DFT results

a-SiO2 (4.1 OH/nm²), reaction O-[C4H12NSi]* + HfCpCl3 → O-Hf(C5H5)Cl2* + [C4H12NSi]Cl (HfCpCl3 = trichloro(cyclopentadienyl)hafnium) at a full inhibitor layer of bis(dimethylamino)dimethylsilane (bound by SiMe2(NMe2)2 + H* → SiC4H12N* + C2H7N; 2.1 per nm²), less one molecule per cell,, 1.45 nm² supercell, gas pressure 10 Pa
functional: transition-state theory on HSE06-D3(BJ)//r²SCAN+rVV10
remark: not checked against measurements; one patch of a glass that a learned potential made; the reference layer relaxed to a lower form; the slab has a lower form; with estimated vibrations
log10(k/s⁻¹) from the adsorbed state at 250 °C: -5.4

clean molybdenum (110) surface, reaction Mo(NtBu)2(NMe2)2 → Mo(NtBu)(NMe2)2* + NtBu* (Mo(NtBu)2(NMe2)2 = bis(tert-butylimido)bis(dimethylamido)molybdenum) at a full inhibitor layer of ethanol (bound by EtOH → C2H5O* + ½ H2; 5.9 per nm²), simulation cell cross-section 1.54 nm²
functional: rev-vdW-DF2//r²SCAN+rVV10
remark: not checked against measurements; a structure isn't fully relaxed; from a constrained structure, not a true saddle; the inhibitors move aside, over an unknown barrier
transition-state energy referenced to the reactants at infinite separation: 4.39 eV
activation energy Ea referenced to the adsorbed state: 5.04 eV
TS energy on the inhibited surface relative to that on the uninhibited surface, each at its best site: 8.60 eV

amorphous InGaZnO4 (cooled at 270 K/ps), Ga atom (bonded to 4 O; 3.47 Å from the defect) at an O vacancy (charge +2; the missing O was bonded to 2 In and 1 Ga; nearest metals Ga at 1.9 Å, In at 2.4 Å, In at 2.6 Å, Ga at 3.5 Å and Ga at 3.5 Å)
functional: DFT-r2SCAN
remark: such values missed their lab check; a learned potential made the glass; the sign means little, as η is near 1
NQCC C_Q for Ga-71: 16.4 MHz
electric-field-gradient (EFG) asymmetry η: 0.91

Br2(ads) on a-HfO2, OH site density 6.7 /nm², molecular adsorbate, areal density 0.84 nm⁻²
functional: rev-vdW-DF2//r²SCAN+rVV10
remark: not checked against measurements; one small patch, and a learned potential made the glass
adsorption energy E_ads (negative = exothermic): -0.74 eV

fragmentation of an adsorbed star-shaped C4 cluster into adsorbed CCC and a carbon adatom on ruthenium (0001), star-C4: three bare carbon atoms around a fourth
functional: RPBE//rev-vdW-DF2
remark: not checked against measurements
energy change of the surface reaction, each species adsorbed on its own: -0.62 eV

amorphous Al2O3 with 7.2 OH per nm², Si atom (bonded to 2 H, and to O of the surface) of intact adsorbed SiH2, coverage 0.90 per nm²
functional: r²SCAN on r²SCAN+rVV10 geometries
remark: one small patch, and a learned potential made the glass; the surface is metastable, as it has a lower form; at best metastable, as a reacted form is lower; a bond of the surface opens
Bader charge on Si in the ground state: 1.45 e
Bader atomic charge q(Si) in the core-hole final state, hole charge counted: 1.24 e
Bader electrons gained by the adsorbate upon core-hole creation (overestimates the charge transfer): 0.37

wurtzite GaN, K diffusing interstitially, path: the lowest for long-range travel within one plane, charge +1
functional: DFT-r2SCAN
remark: a rival form or path lies close; not checked against measurements
migration energy Em at ΔV/V0 = -1.5% (hydrostatic): 0.504 eV
migration energy Em at ΔV/V0 = +1.5% (hydrostatic): 0.505 eV
activation energy for migration under +2% biaxial strain in the (001) plane: 0.331 eV
activation energy for migration in the most favorable orientation, uniaxially stressed along [100] to -1% strain: 0.542 eV
activation energy for migration in the most favorable orientation, uniaxially stressed along [100] to +1% strain: 0.477 eV

monoclinic Ga2O3, S(O), 3-fold O site (2 Ga_oct neighbors), q = 0, n_def = 1e20 cm⁻³, isotropic average
functional: r²SCAN + T-matrix and Boltzmann transport
remark: this method missed its lab check
phonon thermal conductivity kph at 300 K for a Casimir length of 20 nm: 5.70 W/(m·K)
phonon thermal conductivity kph at 300 K for a Casimir length of 100 nm: 9.31 W/(m·K)
phonon thermal conductivity kph at 300 K for a Casimir length of 1000 nm: 14.3 W/(m·K)

Cl-passivated Si(001)-2×1, reaction AsH3(g) + Cl* → AsH2* + HCl(g) (exchange with a surface group; the two bonds swap partners) at a surface Si atom, slab area 2.36 nm² per cell
functional: r²SCAN+rVV10
remark: not checked against measurements
pre-reaction adsorption energy (negative = energetically favorable): -0.14 eV
reaction energy with reactants and products at infinite separation: 0.31 eV
relative energy of the adsorbed product state before desorption (separated reactants = 0): 0.48 eV